Computed values

[r2SCAN ΔSCF on r2SCAN+rVV10 geometries] amorphous Al2O3 with 7.2 OH per nm², C atom (in a molecule with no bond to the surface; bonded to H, 2 C and Pt; one of 4 alike) of intact adsorbed Pt(MeCp)Me3, coverage 0.90 per nm² (remark: not checked against measurements; one small patch, and a learned potential made the glass; the surface is metastable, as it has a lower form): core-level C 1s binding-energy shift (relative to C bonded to H, 2 C and Pt in gaseous Pt(MeCp)Me3, a mean over 4 such atoms) = -0.78 eV, initial-state part of the C 1s shift (relative to C bonded to H, 2 C and Pt in gaseous Pt(MeCp)Me3, a mean over 4 such atoms) = -0.06 eV, final-state (screening) part of the C 1s shift (relative to C bonded to H, 2 C and Pt in gaseous Pt(MeCp)Me3, a mean over 4 such atoms) = -0.72 eV
[r²SCAN] amorphous indium-zinc oxide (1:1 In:Zn), H atom (of a hydroxyl; nearest O at 1.013 and 1.52 Å; its O has In at 2.08 Å (which has 5 O), In at 2.32 Å (6 O), In at 2.39 Å (6 O)) at interstitial H (charge +1; as a hydroxyl; nearest metals Zn at 2.5 Å, In at 2.6 Å, In at 2.6 Å, In at 2.7 Å and In at 3.1 Å) (remark: such values missed their lab check, which had only other elements; a learned potential made the glass; includes a lasting rearrangement of the glass): ²H quadrupole coupling constant C_Q = 0.160 MHz, EFG asymmetry parameter η = 0.10
[TASK] interstitial hydrogen near the interfaces of SiO2 on the polar basal faces of 4H-SiC, 3.1 Å into the amorphous SiO2 from interface 2, the C face, (000-1), of 4H-SiC against SiO2, bonded to 1 O at charge +1, bonded to 1 O at charge -1 (remark: one site in one model; its rebonding leaves an atom further out short of a bond; the H stays a proton, with its electrons on the stack's own atoms; the same calculation in HSE06 missed its lab check): disproportionation energy U_eff for 2 D^q → D^(q+1) + D^(q−1), q = 0 = 1.64 eV
[r²SCAN] c-boron nitride, Pt interstitial, lowest-energy structure on the migration pathway (remark: not checked against measurements): relaxation volume ΔV_rel of the 0 charge state = 24.5 Å3
[HSE06 on r2SCAN+rVV10 geometries] Sr/Mo co-substituted ZrO2 (monoclinic, P21/c) with cation fractions of 3.12% and 3.12%, respectively, zero stress, one Zr30SrMoO64 special quasirandom structure (SQS) (remark: not checked against measurements): offset of the highest occupied level from that of the polar Pca2_1 phase, aligned at the anions = -0.04 eV, E_CBM − E_CBM(polar Pca21 phase), aligned at the anions = -0.14 eV
[r²SCAN] diffusion of the Si vacancy along the coincidence interface of Si-terminated NiSi2(111) with O-terminated α-quartz SiO2(0001), coincidence-site match of 7:4 surface cells, θ = 19.1°, SiO2 strain 2.4%, 2.4% (remark: this method missed its lab check; an idealized interface): migration energy barrier in the [-101] direction = 1.47 eV, migration energy barrier in the [1-21] direction = 1.47 eV, lowest activation energy for migration along the boundary minus that in the bulk = 0.09 eV, migration barrier in the easiest direction minus the bulk's, plus the segregation energy = 0.60 eV
[ωB97X-D3(BJ)] gaseous NbF4(NHtBu)⁻, doublet, anion of: (tert-butylamido)tetrafluoroniobium: min. Nb-F distance (centre to ligand) = 1.917 Å, maximum centre-to-ligand Nb–F distance = 2.003 Å, Nb–N distance = 1.976 Å, smallest angle subtended at niobium by two bonded fluorine atoms = 89 deg, widest F–Nb–F angle = 178 deg, smallest ∠(F–Nb–N) = 86 deg
[RPBE at r2SCAN's lattice] 4H-SiC in P63mc, P on C's site next to Sc on Si's site, 4H polytype, charge 0, C3v symmetry, atom: the defect's P, with 3 Si and 1 Sc as neighbours: Einstein frequency along the stiffest axis (all other atoms fixed) = 452 cm^-1